Simulation summary

formula  system  method  calculated electronic band gap [eV]
Ga2AlAs3  (11-20) slab, about 8 Å thick ({110} on the underlying cubic axes), with Sb for the outermost As  HSE06@PBE  1.04